Re<sub>3</sub>B (Cmcm, No. 63) / HSE06 (remark: not checked against measurements; the lattice has imaginary phonons at 295 K in one or more functionals) / spin-summed Fermi surface area 32.3 Å⁻² / v<sub>F</sub> (Fermi-surface average) 5.95 ×10⁵ m/s / Fermi-level DOS per atom 0.478 states/(eV atom)
NiAs-type nickel bismuthide / LAK (remark: not checked against measurements) / spin-summed Fermi surface area 33.2 Å⁻² / v<sub>F</sub> (Fermi-surface average) 7.56 ×10⁵ m/s / Fermi-level DOS per atom 0.643 states/(eV atom)
A15 Mo3Al (Pm-3n) / RPBE (remark: not checked against measurements) / spin-summed Fermi surface area 20.9 Å⁻² / v<sub>F</sub> (Fermi-surface average) 4.80 ×10⁵ m/s / Fermi-level DOS per atom 0.459 states/(eV atom)
hcp calcium metal / r2SCAN + SOC (remark: not checked against measurements) / spin-summed Fermi surface area 18.6 Å⁻² / v<sub>F</sub> (Fermi-surface average) 5.13 ×10⁵ m/s / Fermi-level DOS per atom 1.20 states/(eV atom)
hexagonal tungsten monocarbide (P-6m2, No. 187) / HSE06 (remark: not checked against measurements) / spin-summed Fermi surface area 7.60 Å⁻² / v<sub>F</sub> (Fermi-surface average) 6.74 ×10⁵ m/s / Fermi-level DOS per atom 0.0845 states/(eV atom)
nickel monosilicide (Pmmn, No. 59), with b the longer of the a and b axes / r2SCAN + SOC (remark: not checked against measurements) / spin-summed Fermi surface area 22.6 Å⁻² / v<sub>F</sub> (Fermi-surface average) 7.12 ×10⁵ m/s / Fermi-level DOS per atom 0.252 states/(eV atom)
beta-AgLi (Pm-3m, No. 221) / RPBE (remark: not checked against measurements) / spin-summed Fermi surface area 28.8 Å⁻² / v<sub>F</sub> (Fermi-surface average) 11.1 ×10⁵ m/s / Fermi-level DOS per atom 0.290 states/(eV atom)
Al<sub>2</sub>Pd (Fm-3m, No. 225) / TASK (remark: not checked against measurements) / spin-summed Fermi surface area 38.6 Å⁻² / v<sub>F</sub> (Fermi-surface average) 12.5 ×10⁵ m/s / Fermi-level DOS per atom 0.342 states/(eV atom)